Computed values

| formula | space group | functional | electron band mass [m_0] |
|---|---|---|---|
| Na$_3$Nd$_2$SmTe$_6$ | C2/m | r2SCAN+rVV10 | 0.44 |